First-principles data

monoclinic Co7Fe2Ni3 (Cm, #8) / r2SCAN / heat of formation 0.0 eV/atom
BaRu2SiP (I4mm) / PBEsol / D_calc 6.864 g/cm^3 / avg. NN distance rNN 2.532 Å / a-axis length 4.137 Å / c 11.27 Å / mean distance d_avg of the 22 nearest atoms from the Ba site 3.616 Å
monoclinic Li2Rb2S4Zr (P2, #3), C222 ordered phase, 100% dissimilar pairs / r2SCANh / calculated electronic band gap 4.0 eV
orthorhombic CO2 (Cmce, #64), at p = 0.5 GPa / optB86b-vdW / effective mass of electrons 0.74 mₑ
monoclinic CuF5Hg (C2/m, #12) / SevenNet-0 (machine-learned potential) / Voigt–Reuss–Hill shear modulus 16.51 GPa / Hill-averaged Young's modulus 43.22 GPa / Voigt-Reuss-Hill Poisson ratio ν_VRH 0.309 / aggregate compressional wave velocity VP 3.192 km s⁻¹ / isotropic aggregate VS 1.677 km s⁻¹ / ΘD (elastic) 228.9 K
Y2Ir4InGe3 (P-4m2) / r2SCAN / D_calc 11.53 g/cm^3 / avg. NN distance rNN 2.607 Å / a-axis length 4.155 Å / c 10.67 Å / mean distance d_avg of the 16 nearest atoms from the Y site 3.277 Å
HfMnSe4 (C2/m) / PBEsol / magnetic moment per atom 0.5 μB per atom
Ga3Al2As4Sb (Cm) / GFN1-xTB (tight binding) / mean atomic volume 24 Å³ per atom
monoclinic HgSeTe4Zn4 (Cm, #8), at p = 1.5 GPa / mBEEF / calculated electronic band gap 0.9 eV
orthorhombic CsHg2InTe4 (I222, #23) / PBEsol / mean atomic volume 39 Å³ per atom
trigonal Na2Sb2Th (P-3m1, #164), under +1.5% shear between [1-100] and [11-20] / PBEsol (remark: doubtful) / effective mass of electrons 0.50 mₑ
triclinic C4H5N3O2 (P1, #1), at p = 1.5 GPa / rVV10 (remark: doubtful: it relaxed to a cell whose proportions differ from the given one's by over 8%; without LO-TO splitting) / highest phonon wavenumber at q = 0 (without LO–TO splitting) 3160 1/cm
orthorhombic AlBi2InN4Sc8 (Imm2, #44), under biaxial strain of +3% in the (001) plane, other dimensions fixed / PBEsol / electronic density of states near the Fermi level (within about 0.4 eV) 0.511 states/eV per atom / ΔE vs. the undeformed cell 22.14 meV atom⁻¹ / average in-plane stress (tensile positive) 6.548 GPa
cubic Bi4Cu3La3 (I-43d, #220) / PBEsol / heat of formation -0.7 eV/atom
Hf4MnCu (P4/mmm) / PET-OMat-S (machine-learned potential) / C44 40.09 GPa / Voigt-Reuss-Hill Poisson ratio ν_VRH 0.342 / aggregate compressional wave velocity VP 3.755 km s⁻¹ / isotropic aggregate VS 1.842 km s⁻¹ / ΘD (elastic) 233.8 K
hexagonal MoSTe (P-6m2, #187) / rev-vdW-DF2 / heat of formation -0.6 eV/atom
tetragonal BrCs2I5V (I4mm, #107) / PBEsol (remark: doubtful: it relaxed to a cell whose proportions differ from the given one's by over 8%) / magnetic moment per atom 0.1 μB per atom
tetragonal Hg2Mg3S4Se (I-4m2, #119) / r2SCAN / effective mass of electrons 0.20 mₑ
InAlS3 (P63/mmc) / WC / effective mass of electrons 0.14 mₑ
monoclinic Co6NiPt (C2/m, #12), -1.2% [100] uniaxial strain / r2SCAN / electronic density of states near the Fermi level (within about 0.2 eV) 0.790 states/eV per atom / spin polarisation in the vicinity of the Fermi level -68.00 % / largest local magnetic moment (spin contribution) 2.000 μB
tetragonal Hf2N5Zr3 (I4/mmm, #139) / SevenNet-0 (machine-learned potential) / heat of formation -1.7 eV/atom
GaAlP2 (P3m1), +1% biaxial strain in the (0001) plane / PET-MAD-S 1.6 (machine-learned potential) / mean atomic volume 21 Å³ per atom
orthorhombic MoNi2Ru3 (Amm2, #38), +2% [100] uniaxial strain, lateral dimensions fixed / r2SCAN / avg. NN distance rNN 2.599 Å / minimum distance from Mo to its nearest neighbors 2.570 Å / maximum first-shell Mo–neighbour separation r_max 2.736 Å
tetragonal Fe2Si2U (I4/mmm, #139) / LDA (VWN) / magnetic moment per atom 0.0 μB per atom